[PBE0-D3(BJ) on r2SCAN+rVV10 geometries] Si4O5N2 (amorphous), one CO2 molecule, lowest-energy interstitial site of one cell, centre 2.7 Å from the nearest pristine host atom, shortest contact with the host C···O 2.74 Å (remark: not checked against measurements; a learned potential made the glass; for the intact gas, which may also react with the glass): solution energy (from the free gas, negative if bound) = -0.34 eV
[DFT-r2SCAN] copper dialuminide in I4/mcm, #140, Sn-on-Cu substitution (remark: not checked against measurements): solution energy (against bulk Sn and bulk Cu) = 2.24 eV
[DFT-r2SCAN] one additional Mo atom in an amorphous SiOₓ network with x = 1.5, defect charge +1, EF at mid-gap, mean over cells (lowest-energy site in each) (remark: not checked against measurements; the glass is a bond-switching model; the glass settled further in some cells): solution energy (against bulk Mo) = 4.12 eV, solution energy (against a free Mo atom) = -1.50 eV
[r2SCAN+rVV10 on rescaled r2SCAN geometries] platinum dialuminide in Fm-3m, #225, bound F–vacancy pair, with the vacancy on the Pt site,, vacancy creation plus F insertion beside 2 Al, HF dissociating to supply F and give off H2, removed Pt at the pure element's chemical potential (remark: not checked against measurements): solution energy (without zero-point energy) = 2.45 eV, solution energy (with zero-point energy from r2SCAN) = 2.38 eV
[optB86b-vdW on r2SCAN geometries] dititanium nitride in P4_2/mnm, #136, Au-on-N substitution, chemical potentials bounded by the elemental phases or spontaneous vacancy formation, competing compounds not considered (remark: not checked against measurements): solution energy (Ti-rich, Au from bulk Au) = 3.71 eV, solution energy (N-rich, Au from bulk Au) = 8.06 eV
[PBEsol on r2SCAN geometries] interstitial Ru in amorphous ZrO2, defect charge +3, EF at mid-gap, mean over cells (lowest-energy site in each) (remark: not checked against measurements; a learned potential made the glass): solution energy (against bulk Ru) = 2.05 eV, solution energy (against a free Ru atom) = -5.71 eV
[r2SCAN+rVV10 on r2SCAN geometries] one excess Al atom in hydrogenated a-Si with 10% H, defect charge +1, EF at mid-gap, mean over cells (lowest-energy site in each) (remark: not checked against measurements; a learned potential made the glass; the glass settled further in some cells): solution energy (against bulk Al) = -0.09 eV, solution energy (against a free Al atom) = -3.83 eV
[DFT-r2SCAN] tungsten semicarbide in P-31m, #162, Cu-on-W substitution, chemical potentials bounded by the elemental phases or spontaneous vacancy formation, competing compounds not considered (remark: not checked against measurements): solution energy (W-rich, Cu from bulk Cu) = 1.08 eV, solution energy (C-rich, Cu from bulk Cu) = 1.04 eV
[DFT-r2SCAN] an extra Si atom in amorphous W4N, relaxed from the largest voids, mean over sites (remark: not checked against measurements; a learned potential made the glass): solution energy (against bulk Si) = 0.40 eV
[RPBE on r2SCAN geometries] tantalum metal in Im-3m, #229, substitutional Ag dopant (remark: not checked against measurements): solution energy (against bulk Ag) = 0.76 eV
[RPBE on r2SCAN geometries] molybdenum disilicide in I4/mmm, #139, Au-on-Si substitution, chemical potentials bounded by the elemental phases or spontaneous vacancy formation, competing compounds not considered (remark: not checked against measurements; may not be converged with the cell's size): solution energy (Mo-rich, Au from bulk Au) = 1.91 eV, solution energy (Si-rich, Au from bulk Au) = 2.60 eV
[PBE0-D3(BJ) on r2SCAN+rVV10 geometries] amorphous SiOCN with 11% H (modelled as Si40O40N18C10H14), one NH3 molecule, at one cell's lowest site, centred 2.25 Å from the nearest atom of the undisturbed glass, closest contact H to O 2.10 Å (remark: not checked against measurements; the glass is a bond-switching model): solution energy (from the free gas, negative if bound) = -0.67 eV
[DFT-r2SCAN] titanium trialuminide in I4/mmm, #139, W-on-Ti substitution, chemical potentials bounded by the elemental phases or spontaneous vacancy formation, competing compounds not considered (remark: not checked against measurements): solution energy (Ti-rich, W from bulk W) = 0.70 eV, solution energy (Al-rich, W from bulk W) = -1.04 eV
[r2SCAN+rVV10 on rescaled r2SCAN geometries] palladium silicide in P-62m, #189, bound F–vacancy pair, with the vacancy on the Pd site,, most favorable of the nonequivalent Pd sites, F in 1-fold Si coordination, counting the cost of creating the vacancy, chemical potentials of F from gaseous F2 and of Pd from its elemental phase (remark: not checked against measurements): solution energy (without zero-point energy) = -0.54 eV, solution energy (with zero-point energy from r2SCAN) = -0.52 eV
[DFT-r2SCAN] TiSi2 in Fddd, Ni on Si's site, rich limits set by the pure elements or spontaneous vacancies, ignoring other compounds (remark: not checked against measurements): solution energy (Ti-rich, Ni from bulk Ni) = 0.38 eV, solution energy (Si-rich, Ni from bulk Ni) = 1.18 eV
[HSE06 on r2SCAN geometries] interstitial Ru in amorphous Al2SiO5, defect charge +2, EF at mid-gap, mean over cells (lowest-energy site in each) (remark: not checked against measurements; a learned potential made the glass): solution energy (against a free Ru atom) = -2.07 eV
[PBEsol on r2SCAN geometries] interstitial Si in amorphous W2C, relaxed from the largest voids, site-averaged (remark: not checked against measurements; a learned potential made the glass; the glass settled further at some sites): solution energy (against bulk Si) = -0.03 eV
[r2SCAN+rVV10 on rescaled r2SCAN geometries] Ti2CN in I41/amd, H trapped at a vacancy of C, H next to 6 Ti, one N atom moved from its own site to a site of C, including the vacancy's formation, H taken from H2 gas, removed C referred to the pure element (remark: not checked against measurements): solution energy (without zero-point energy) = 0.75 eV, solution energy (with zero-point energy from r2SCAN) = 0.77 eV
[DFT-r2SCAN] extra In atom in organosilicate glass (SiCOH) with one methyl group to three Si, defect charge 0, energetically preferred site of each cell, arithmetic mean over cells (remark: not checked against measurements; the glass is a bond-switching model): solution energy (against bulk In) = 2.11 eV, solution energy (against a free In atom) = -0.29 eV
[DD-PBE0 on r2SCAN geometries] interstitial Mo in amorphous Ta2O5, defect charge +4, EF at mid-gap, mean over cells (lowest-energy site in each) (remark: not checked against measurements; a learned potential made the glass): solution energy (against a free Mo atom) = -7.72 eV
[optB86b-vdW on r2SCAN geometries] NiSi in Pnma, Al on Si's site (remark: not checked against measurements): solution energy (against bulk Al and bulk Si) = -0.18 eV
[PBE0-D3(BJ) on r2SCAN+rVV10 geometries] borophosphosilicate glass with three B and two P to 14 Si (modelled as Si28B6P4O75), one Ar atom, at one cell's lowest site, centred 2.93 Å from the nearest atom of the undisturbed glass, closest contact Ar to O 3.09 Å (remark: not checked against measurements; the glass is a bond-switching model): solution energy (from the free gas, negative if bound) = -0.13 eV
[rev-vdW-DF2 on r2SCAN+rVV10 geometries] Si3N4 (amorphous), one Ne atom, lowest-energy interstitial site of one cell, centre 2.35 Å from the nearest pristine host atom, shortest contact with the host Ne···N 2.45 Å (remark: not checked against measurements; a learned potential made the glass): solution energy (from the free gas, negative if bound) = 0.71 eV
[r2SCAN+rVV10 on r2SCAN geometries] an extra Al atom in porous organosilicate glass (SiCOH) with two methyl groups to three Si, charge +1, Fermi level at mid-gap, mean over cells' lowest sites (remark: not checked against measurements; the glass is a bond-switching model): solution energy (against bulk Al) = 0.77 eV, solution energy (against a free Al atom) = -2.97 eV